DFT results

formula  space group  system  method  remark  result
V2Mo  Fmmm  -  DFT-LDA  -  DOS within ~0.2 eV of EF 1.136 states/eV per atom; average vF 4.411 10⁵ m/s
VAu4  I4/mmm  -3% (001) biaxial strain  rSCAN  -  DOS within ~0.2 eV of EF 0.580 states/eV per atom
SrCaPd2Ga2  P-3m1  with the lattice vectors of SrCaAu2Ga2  WC  -  DOS within ~0.2 eV of EF 0.648 states/eV per atom
ZnGePAs  R3m  at 2 GPa  optB86b-vdW  -  DOS within ~0.2 eV of EF 0.074 states/eV per atom
Co3Si  P63/mmc  ε_[0001] = -1.2%, uniaxial  DFT (PBEsol)  -  DOS within ~0.2 eV of EF 1.116 states/eV per atom; strain energy per atom 2.116 meV atom⁻¹; uniaxial tensile stress (negative in compression) -5.554 GPa
IrAl7  Cmmm  -  HSE06 hybrid DFT  -  DOS within ~0.2 eV of EF 0.262 states/eV per atom
Ti2Mo2C3  I4/mmm  -  r2SCAN meta-GGA  -  DOS within ~0.2 eV of EF 0.522 states/eV per atom
L12 trinickel aluminide  -  -  WC  -  DOS within ~0.2 eV of EF 0.946 states/eV per atom; average vF 2.319 10⁵ m/s
Sc2PtAg  P4/mmm  -  DFT (PBEsol)  doubtful  DOS within ~0.2 eV of EF 0.729 states/eV per atom
C15 TaCr2  -  +2.25% (111) biaxial strain  HSE06 hybrid DFT  -  DOS within ~0.2 eV of EF 0.543 states/eV per atom; strain energy per atom 16.27 meV atom⁻¹; average in-plane stress (σxx + σyy)/2 (tensile > 0) 8.314 GPa
D022 VPd3  I4/mmm  (001)-plane biaxial strain: +2%, cell clamped out of plane  HISS  -  DOS within ~0.2 eV of EF 0.263 states/eV per atom; spin polarization P close to the Fermi level -31.95 %; largest single-site spin moment (m_max) 2.497 μ_B
Sc2NbZn  P4/mmm  -3.6% biaxial strain in the (100) plane, other dimensions held  DFT (PBEsol)  -  DOS within ~0.2 eV of EF 0.856 states/eV per atom; average vF 3.065 10⁵ m/s; strain energy per atom 35.81 meV atom⁻¹; average in-plane stress (σxx + σyy)/2 (tensile > 0) -9.096 GPa